compound; symmetry; case; method; remark; result
Ta4N3; I4/mmm, tetragonal; solute Al atoms, ordered alloy, rich limits from the elemental phases or the onset of spontaneous vacancy formation, competing phases neglected; optB86b-vdW on r2SCAN geometries; the same calculation in r2SCAN missed its lab check; "equilibrium activation energy Q for diffusion via Ta vacancies in the Ta-rich limit, measured from its lowest-energy site 4.41 eV; Q (V_Ta mechanism, equilibrium, N-rich, from the most stable site) 3.62 eV"
tantalum(III) nitride; P-6m2, hexagonal; solute Si atoms, rich limits from the elemental reference phases or the onset of spontaneous vacancy formation, neglecting secondary compound phases; RPBE on r2SCAN geometries; "the same calculation in r2SCAN missed its lab check; this route is in doubt"; "equilibrium activation energy Q for diffusion via Ta vacancies in the Ta-rich limit, measured from its lowest-energy site 5.94 eV; Q (V_Ta mechanism, equilibrium, N-rich, from the most stable site) 3.57 eV"
tantalum(IV) carbide; Fm-3m, cubic; solute Ti atoms, rich limits from the elemental reference phases or the onset of spontaneous vacancy formation, neglecting secondary compound phases; DFT (r2SCAN); this method missed its lab check; "equilibrium activation energy Q for diffusion via Ta vacancies in the Ta-rich limit, measured from its lowest-energy site 8.08 eV; Q (V_Ta mechanism, equilibrium, C-rich, from the most stable site) 7.45 eV"
tantalum disilicide; P6_222, hexagonal; solute Mn atoms, rich limits from the elemental reference phases or the onset of spontaneous vacancy formation, neglecting secondary compound phases; RPBE on r2SCAN geometries; "the same calculation in r2SCAN missed its lab check; this route is in doubt"; "equilibrium activation energy Q for diffusion via Ta vacancies in the Ta-rich limit, measured from its lowest-energy site 9.22 eV; Q (V_Ta mechanism, equilibrium, Si-rich, from the most stable site) 6.90 eV"